Computed values

rev-vdW-DF2 predicts that BHF2 adsorbed on Mo(321) has an adsorption-induced change in zero-point energy of -0.03 eV, a q_ads (Bader) of -0.77 e, a ΔWF on adsorption, 1.11 nm² per adsorbate of 0.17 eV and a maximum harmonic vibrational wavenumber of the adsorbate of 1538 1/cm.